Crystal  Space group  Theory  Absorption cross section per unit volume of a small sphere in water from 400 to 700 nm [μm²/μm³]  Absorption cross section per unit volume of a small sphere in water from 700 to 1350 nm [μm²/μm³]
CaPt2Bi2  P21/m  r2SCAN+rVV10  17  6.1